[PET-OMAD-S (machine-learned potential)] AsCaLaSe [R3m, no. 160]: c44 = 36.55 GPa, VRH Poisson's ratio = 0.285, v_L (polycrystal) = 4.101 km/s, polycrystalline shear wave velocity = 2.248 km/s, Debye temperature from elastic constants = 247.1 K
[PET-MAD-S 1.6 (machine-learned potential)] Zn2SnGeN4 [I-4]: c44 = 126.1 GPa, VRH Poisson's ratio = 0.278, v_L (polycrystal) = 6.557 km/s, polycrystalline shear wave velocity = 3.634 km/s, Debye temperature from elastic constants = 521.1 K
[BEEF-vdW] CuInLa2 [Fm-3m, no. 225]: c44 = 17.82 GPa, VRH Poisson's ratio = 0.361, v_L (polycrystal) = 3.191 km/s, polycrystalline shear wave velocity = 1.488 km/s, Debye temperature from elastic constants = 162.4 K
[DFT-r2SCAN] CdIn2GeSb4 [I-42m]: c44 = 29.79 GPa, largest normal-mode wavenumber at the simulation cell's Brillouin-zone center = 210.2 cm⁻¹, VRH Poisson's ratio = 0.285, v_L (polycrystal) = 3.654 km/s, polycrystalline shear wave velocity = 2.004 km/s, Debye temperature from elastic constants = 206.5 K
[PET-OMat-S (machine-learned potential)] SrAsH [R3m]: c44 = 26.00 GPa, VRH Poisson's ratio = 0.260, v_L (polycrystal) = 3.807 km/s, polycrystalline shear wave velocity = 2.169 km/s, Debye temperature from elastic constants = 253.8 K
[MACE-MPA-0 (machine-learned potential)] SrBi2ZrO6 [R-3]: c44 = 36.13 GPa, VRH Poisson's ratio = 0.277, v_L (polycrystal) = 4.330 km/s, polycrystalline shear wave velocity = 2.406 km/s, Debye temperature from elastic constants = 310.9 K
[PET-OMAD-S (machine-learned potential)] zircon-type LaO4V: c44 = 20.08 GPa, largest normal-mode wavenumber at the simulation cell's Brillouin-zone center = 842.3 cm⁻¹, VRH Poisson's ratio = 0.286, v_L (polycrystal) = 4.696 km/s, polycrystalline shear wave velocity = 2.571 km/s, Debye temperature from elastic constants = 342.6 K
[Stillinger-Weber (force field)] HgS2TeZn2 [P3m1, no. 156]: c44 = 25.87 GPa, VRH Poisson's ratio = 0.333, v_L (polycrystal) = 4.655 km/s, polycrystalline shear wave velocity = 2.328 km/s, Debye temperature from elastic constants = 267.6 K
[PET-OMat-S (machine-learned potential)] GeNi5Si [P4/mmm, no. 123]: c44 = 107.4 GPa, VRH Poisson's ratio = 0.315, v_L (polycrystal) = 6.024 km/s, polycrystalline shear wave velocity = 3.129 km/s, Debye temperature from elastic constants = 458.0 K
[MACE-MPA-0 (machine-learned potential)] PRbSn [R3m, no. 160]: c44 = 18.25 GPa, VRH Poisson's ratio = 0.241, v_L (polycrystal) = 3.724 km/s, polycrystalline shear wave velocity = 2.176 km/s, Debye temperature from elastic constants = 228.8 K
[rigid-ion Morse (force field)] O2SrZn [P3121, no. 152]: c44 = 26.30 GPa, VRH Poisson's ratio = 0.364, v_L (polycrystal) = 4.933 km/s, polycrystalline shear wave velocity = 2.278 km/s, Debye temperature from elastic constants = 306.6 K
[Stillinger-Weber (force field)] SSe2TeZn4 [I-4, no. 82]: c44 = 38.85 GPa, VRH Poisson's ratio = 0.309, v_L (polycrystal) = 4.853 km/s, polycrystalline shear wave velocity = 2.553 km/s, Debye temperature from elastic constants = 296.6 K
[DFT-PBEsol] HfMo2N4Nb [P3m1, no. 156]: c44 = 114.1 GPa, VRH Poisson's ratio = 0.306, v_L (polycrystal) = 7.124 km/s, polycrystalline shear wave velocity = 3.766 km/s, Debye temperature from elastic constants = 575.0 K
[PET-OMAD-S+D3(BJ) (machine-learned potential)] CsKTe [P4/nmm, no. 129]: c44 = 5.34 GPa, VRH Poisson's ratio = 0.318, v_L (polycrystal) = 2.476 km/s, polycrystalline shear wave velocity = 1.279 km/s, Debye temperature from elastic constants = 122.5 K
[DFT-PBEsol] AgIn2PS2 [I-4m2, no. 119]: c44 = 25.69 GPa, VRH Poisson's ratio = 0.357, v_L (polycrystal) = 4.296 km/s, polycrystalline shear wave velocity = 2.026 km/s, Debye temperature from elastic constants = 234.0 K
[DFT-PBEsol] As2Cd2CsRb [P-3m1, no. 164]: c44 = 12.13 GPa, VRH Poisson's ratio = 0.245, v_L (polycrystal) = 3.179 km/s, polycrystalline shear wave velocity = 1.848 km/s, Debye temperature from elastic constants = 190.7 K
[Stillinger-Weber (force field)] Cd5SSe4 [R3m]: c44 = 30.58 GPa, VRH Poisson's ratio = 0.250, v_L (polycrystal) = 4.213 km/s, polycrystalline shear wave velocity = 2.432 km/s, Debye temperature from elastic constants = 267.7 K
[PET-MAD-S 1.6 (machine-learned potential)] CuP2Sn [I-42d, no. 122]: c44 = 26.74 GPa, VRH Poisson's ratio = 0.380
[PET-OMat-S+D3(BJ) (machine-learned potential)] HNaTeZn [R-3m, no. 166]: c44 = 17.21 GPa, VRH Poisson's ratio = 0.255, v_L (polycrystal) = 3.442 km/s, polycrystalline shear wave velocity = 1.972 km/s, Debye temperature from elastic constants = 237.3 K
[MACE-MPA-0 (machine-learned potential)] Al2BiGa3P4 [R3m, no. 160]: c44 = 24.02 GPa, VRH Poisson's ratio = 0.322, v_L (polycrystal) = 4.953 km/s, polycrystalline shear wave velocity = 2.541 km/s, Debye temperature from elastic constants = 299.3 K
[SevenNet-l3i5 (machine-learned potential)] LiNaRb2Se2 [P-4m2, no. 115]: c44 = 10.30 GPa, VRH Poisson's ratio = 0.265, v_L (polycrystal) = 3.228 km/s, polycrystalline shear wave velocity = 1.826 km/s, Debye temperature from elastic constants = 195.2 K
[PET-OMAD-S (machine-learned potential)] BaCaLi2P2 [P-3m1, no. 164]: c44 = 35.55 GPa, VRH Poisson's ratio = 0.208, v_L (polycrystal) = 5.235 km/s, polycrystalline shear wave velocity = 3.179 km/s, Debye temperature from elastic constants = 376.8 K
[MACE-MPA-0 (machine-learned potential)] Al2Co3Ge [P4/mmm, no. 123]: c44 = 114.4 GPa, VRH Poisson's ratio = 0.296, v_L (polycrystal) = 6.619 km/s, polycrystalline shear wave velocity = 3.562 km/s, Debye temperature from elastic constants = 522.3 K
[DFT-PBEsol] In3IrRhTi3 [P-6, no. 174]: c44 = 71.53 GPa, VRH Poisson's ratio = 0.291, v_L (polycrystal) = 5.043 km/s, polycrystalline shear wave velocity = 2.740 km/s, Debye temperature from elastic constants = 352.2 K